{"formula": "Cu", "sg": "Fm-3m", "case": "free-standing 1.24 nm thick (111) film, 6 atomic layers, with 9 Cl atoms/nm² adsorbed in an ordered layer on the top face", "xc": "PBEsol on rescaled r2SCAN geometries", "largest local magnetic moment on any atom [μB]": 0.00}
{"formula": "α-cristobalite SiO2(101) surface with 4.9 single silanol groups per nm²", "case": "band of the Si-O stretch of OH bonded to Si (mixed with the motion of the slab's own bonds; bend of OH bonded to Si; 7 modes per cell) at the reacting site before the step Hf-O-H* + ZrCl4 → Hf-O-ZrCl3* + HCl (earlier: HfCl4 binds at O-H and loses Cl as HCl, then H2O replaces the grafted group's Cl with OH, releasing HCl (three times)), cell area 1.6 nm²", "xc": "rev-vdW-DF2", "remark": "not checked against measurements", "infrared intensity per cell for polarization perpendicular to the surface [km/mol]": 440}
{"formula": "CH3CHCHC(CH3)O adsorbed on the Al/Ru-terminated RuAl(110) surface", "xc": "RPBE//rev-vdW-DF2", "remark": "the same calculation in rev-vdW-DF2 missed its lab check on binding energies", "harmonic ΔG_ads at 200 °C, 10 Pa [eV]": 0.64, "harmonic ΔG_ads at 300 °C, 10 Pa [eV]": 0.94, "harmonic ΔG_ads at 400 °C, 10 Pa [eV]": 1.25}
{"formula": "amorphous indium gallium zinc oxide with an atomic ratio of In:Ga:Zn = 2:3:1", "case": "In atom (bonded to 6 O; 3.50 Å from the defect) at an O vacancy with one H 2.5 Å away (charge -1; as H on metal; the missing O was bonded to 2 In, 1 Ga and 1 Zn; the metals nearest to the vacant site are In at 1.6 Å, Ga at 1.7 Å, Zn at 2.3 Å, In at 2.6 Å and In at 3.5 Å)", "xc": "HSE06 on r2SCAN geometries", "remark": "such values missed their lab check, which had only other elements; a learned potential made the glass; metals trap two of the electrons, and in HSE06 such forms are almost never as stable as charge +1", "C_Q(¹¹⁵In) [MHz]": -91}
{"formula": "O adatom on the Mo(321) surface with an initial (CH3)3CN areal density of 3.0 nm⁻²", "case": "surface cell area 1.67 nm²", "xc": "r2SCAN+rVV10//rev-vdW-DF2", "remark": "the same calculation in rev-vdW-DF2 missed its lab check on clean surfaces; the layer has a lower arrangement that the search missed; the search may have missed a lower arrangement of the layer", "reaction energy of formation from gaseous H2O and gaseous H2 [eV]": -1.87}
{"formula": "a-Ga-Zn-O (cation ratio Ga:Zn = 1:1)", "case": "O atom (bonded to 1 Ga and 3 Zn; 3.53 Å from the defect) at interstitial H (charge -1; as a hydroxyl; nearest metals Zn at 2.4 Å, Ga at 2.4 Å, Zn at 2.4 Å, Zn at 2.6 Å and Ga at 3.2 Å)", "xc": "r2SCAN", "remark": "such values missed their lab check; a learned potential made the glass; metals trap two of the electrons; includes a lasting rearrangement of the glass", "oxygen-17 quadrupolar coupling C_Q [MHz]": 2.64, "quadrupolar asymmetry parameter ηQ": 0.13}
{"formula": "HNMe2-adsorbed clean Ag(111) slab", "case": "adsorbed as the whole molecule, 0.87 per square nanometre", "xc": "rev-vdW-DF2", "length of the shortest adsorbate-to-surface N-Ag bond [angstrom]": 2.44}
{"formula": "aqueous cleavage of the Si-O bond of Si(CH3)(OH)2-OSiH3 (a cluster model of a low-k organosilicate) by H2O2 (keeping its O-O bond)", "case": "associative pathway, 3 additional explicit waters, etchant concentration 1 mol/L", "xc": "r2SCAN-D4/SMD//B3LYP-D4", "remark": "this method missed its lab check", "relative Gibbs energy of the pre-reactive complex (25 °C, separated reactants as zero) [kJ mol⁻¹]": 13.1, "Gibbs energy change from the separated reactants to the first intermediate (adduct) at 25 °C [kJ mol⁻¹]": 84.6, "G(INT2, adduct) − G(separated reactants) at 25 °C [kJ mol⁻¹]": 77.3, "ΔG‡ for Si-O bond cleavage via TS3 measured from the separated reactants at 25 °C [kJ mol⁻¹]": 80.1, "Gibbs free energy of the product complex relative to the separated reactants at 25 °C [kJ mol⁻¹]": 32.5}